Simulation summary

Calculations on Ni2B [P-62m] with DFT (PBEsol) yield a density of states N(E) averaged over approximately EF ± 0.2 eV of 0.652 states/eV per atom, a VRH shear modulus G of 81.12 GPa, a Young's modulus E in the Hill approximation of 221.7 GPa, a C11 of 356.8 GPa, a C12 of 247.2 GPa and a C13 of 246.4 GPa.